DFT results

the reaction SiH2I2* → SiHI2* + H* on Co/Si-terminated CoSi(100) precovered with 8.5 Cl per nm², 1.17 nm² cell | rev-vdW-DF2 (remark: not checked against measurements; the surface itself rearranges; it may split as it lands; the layer rearranges into a higher form than its reference, and a lower one may exist) | Δ_rE for separately adsorbed species: 1.19 eV
Ni(tmeda)Cl₂(ads) + Al(CH₃)₂(ads) → Ni(tmeda)Cl(ads) + Al(CH₃)₂Cl(ads) on Ni₂Al₃(101̄1) with Al termination, tmeda: tetramethylethylenediamine | RPBE//rev-vdW-DF2 (remark: this method puts whole depositions too far uphill) | Δ_rE for separately adsorbed species: -0.69 eV
fluorinated alpha-Al₂O₃(0001), 10.2 F/nm², ligand transfer F* + Ga(CH3)3 → CH3* + GaF(CH3)2, which hands CH3 to a top Al atom (originally bonded to 2 O and 2 F), surface unit cell of 1.37 nm² | HSE06-D3(BJ)//r2SCAN+rVV10 (remark: not checked against measurements; the starting site has a lower form) | reaction energy from the separated reactants to the separated products: 0.29 eV
the reaction HCOOH* → COOH* + H* on Ir(211) precovered with 9.1 CO per nm², 1.09 nm² cell | optB88-vdW//rev-vdW-DF2 (remark: not checked against measurements) | Δ_rE for separately adsorbed species: -0.29 eV
CH₃CH₂OH* decomposition to CH₂CH₂OH* + H* over Rh(111) in the presence of coadsorbed ethylcyclopentadienyl (EtCp) at 1.9 nm⁻², 1.57 nm² surface supercell | rev-vdW-DF2 (remark: not checked against measurements) | Δ_rE for separately adsorbed species: -0.02 eV
BPSG with an atomic ratio B:P:Si = 3:2:14 (modeled as Si₂₈B₆P₄O₇₅), reaction P=O + H2 → P(H)-OH of one molecule with one P=O bond, one typical site, bond length 1.45 Å, first shell of attacked P: O at 1.45, 1.56, 1.56, 1.58 Å, first shell of double-bonded O: 1 P | rev-vdW-DF2 on r2SCAN+rVV10 geometries (remark: the same calculation in r2SCAN+rVV10 missed its lab check on reaction energies; the glass is a bond-switching model) | energy change on reaction, starting from the free gas and the gas-free glass (negative when favoured): 0.70 eV
reaction Mo(CO)₃* → Mo(CO)₂* + CO* on Mo/Si-terminated tetragonal MoSi₂(110) | rev-vdW-DF2 (remark: this method puts whole depositions too far uphill) | Δ_rE for separately adsorbed species: -0.60 eV
elementary step NH₂* + O* → NH* + OH* on Al/Ru-terminated RuAl(110) | optB88-vdW//rev-vdW-DF2 (remark: not checked against measurements) | Δ_rE for separately adsorbed species: 0.03 eV
CaMgSi₂O₆ in the amorphous state, reaction Mg-O + NH3 → Mg-NH2 + H-O of one molecule with one Mg-O bond, minimum from a search over such bonds | PBE0-D3(BJ) on r2SCAN+rVV10 geometries (remark: the same calculation in r2SCAN+rVV10 missed its lab check on reaction energies; a learned potential made the glass; the search is unsure in glasses with a metal; the attacked bond doesn't fully break) | energy change on reaction, starting from the free gas and the gas-free glass (negative when favoured): 0.17 eV
(2×1) Si(100) with H on every dimer atom, one each, etch step Cl(g) → Cl (on its neighbour Si), with the surface's Si-Si parted (the first reaction of Cl• near the Si-Si back bond of (*Si)2(*SiH)SiCl), surface unit cell of 1.18 nm² | rev-vdW-DF2//r2SCAN+rVV10 (remark: not checked against measurements; the path was followed in a higher electronic state; without the halogen atom's spin-orbit coupling) | product energy with respect to the separated reactants: -1.77 eV
reaction MoCp2Cl* + AlH3Cl* → MoHCp2Cl* + AlH2Cl* on Mo(110) | RPBE//rev-vdW-DF2 (remark: this method puts whole depositions too far uphill; an adsorbate's ring lies on the surface, and has nearly left its metal; a bond is so stretched that an adsorbate may be little more than its pieces) | Δ_rE for separately adsorbed species: -0.49 eV
HfAl₂O₅ in the amorphous state, reaction Al-O + H2 → Al-H + H-O of one molecule with one Al-O bond, for one representative 1.82 Å Al–O bond, attacked Al coordinated by 5 O, leaving O by 3 Al, at 98° and 132° to the breaking bond | rev-vdW-DF2 on r2SCAN+rVV10 geometries (remark: the same calculation in r2SCAN+rVV10 missed its lab check on reaction energies; a learned potential made the glass; other bonds change too; the search is unsure in glasses with a metal; the attacked bond doesn't fully break) | energy change on reaction, starting from the free gas and the gas-free glass (negative when favoured): 1.60 eV
dissociation of Si₃H₈* into SiH₃SiH₂SiH₂* and H* on the Si-terminated (112) surface of tetragonal WSi₂ precovered with 14.5 Si/nm², 1.24 nm² surface supercell | RPBE//rev-vdW-DF2 (remark: not checked against measurements; the surface itself rearranges; the layer rearranges into a lower form than its reference; an adsorbed state may be short-lived; the search may have missed a lower arrangement of the layer) | Δ_rE for separately adsorbed species: -1.08 eV
reaction Cu(dmap)2* + H* → Cu(dmap)* + Hdmap* on Al-terminated θ-CuAl2(001), Hdmap: 1-dimethylamino-2-propanol, dmap: 1-dimethylamino-2-propoxide | RPBE//rev-vdW-DF2 (remark: this method puts whole depositions too far uphill; a bond is so stretched that an adsorbate may be little more than its pieces) | Δ_rE for separately adsorbed species: 0.00 eV
amorphous SiO_x network with stoichiometry x = 1.75 (represented by Si₄₀O₇₀), reaction Si-Si + NH3 → Si-NH2 + H-Si of one molecule with one Si-Si bond, 3 typical bonds, averaged | r2SCAN+rVV10 (remark: this method missed its lab check on reaction energies; the glass is a bond-switching model; many such bonds gave no path) | energy change on reaction, starting from the free gas and the gas-free glass (negative when favoured): 0.19 eV
the reaction CH3CH(CH2)NCCH3* → CH3C(CH2)NCCH3* + H* on Co/Si-terminated CoSi2(110) | optB88-vdW//rev-vdW-DF2 (remark: not checked against measurements; the surface itself rearranges) | Δ_rE for separately adsorbed species: 0.33 eV
the reaction SiHOC(CF3)(CHC(CF3)(O))* → SiOC(CF3)(CHC(CF3)(O))* + H* on Cu(111) | rev-vdW-DF2 (remark: not checked against measurements) | Δ_rE for separately adsorbed species: 0.23 eV
α-AlF₃(011̄2) with one extra AlF₃ formula unit, ligand transfer F* + Al(CH3)3 → CH3* + AlF(CH3)2, which hands CH3 to the added Al atom (originally bonded to 5 F; already with 2 CH3 in place of as many F), surface unit cell of 1.92 nm² | HSE06-D3(BJ)//r2SCAN+rVV10 (remark: not checked against measurements; other bonds change too) | reaction energy to the adsorbed products, referenced to the separated reactants, excluding desorption: -1.06 eV
amorphous Ta2O5 with 4.7 OH per nm², reaction O-H* + O-TaCl4* → (O)2TaCl3* + HCl (later ligand exchange; following O-H* + TaCl5 → O-TaCl4* + HCl; the grafted Ta is bonded to one O of the surface; one surface proton has also moved), 1.27 nm² cell | HSE06-D3(BJ)//r2SCAN+rVV10 (remark: not checked against measurements; may be largely strain; one patch of a glass that a learned potential made) | overall reaction energy, products separated: 0.55 eV | reaction energy with products still adsorbed: 0.64 eV
GeSe₂ in the amorphous state, reaction Ge-Se + HF → Ge-F + H-Se of one molecule with one Ge-Se bond, attack at the Ge of one GeSe4 unit, 2.41 Å bond taken as typical, leaving Se shared by 2 Ge with a bridging angle of 103° | PBE0-D3(BJ) on r2SCAN+rVV10 geometries (remark: the same calculation in r2SCAN+rVV10 missed its lab check on reaction energies; a learned potential made the glass; includes a lasting rearrangement of the glass) | energy change on reaction, starting from the free gas and the gas-free glass (negative when favoured): 0.58 eV
scission of Al(C₂H₅)₃Cl* into Al(C₂H₅)₂Cl* and C₂H₅* on Al-terminated ZrAl₃ (110) in the D0₂₃ (ZrAl3-type) structure | rev-vdW-DF2 (remark: this method puts whole depositions too far uphill) | Δ_rE for separately adsorbed species: -0.64 eV
elementary step CH₃CH₂OH* + * → CH₂CH₂OH* + H* on Pt(111) | rev-vdW-DF2 (remark: not checked against measurements) | Δ_rE for separately adsorbed species: -0.12 eV
the reaction CH3C(CH)N* → CH3CN* + CH* on Ni/Si-terminated NiSi(010) (axes b < a < c) | RPBE//rev-vdW-DF2 (remark: not checked against measurements) | Δ_rE for separately adsorbed species: -0.05 eV
AlH(CH₃)₂I* dissociating to AlH(CH₃)₂* + I* on Al/Cu-terminated η2-CuAl(001) (b < c < a) | optB88-vdW//rev-vdW-DF2 (remark: this method puts whole depositions too far uphill) | Δ_rE for separately adsorbed species: -0.14 eV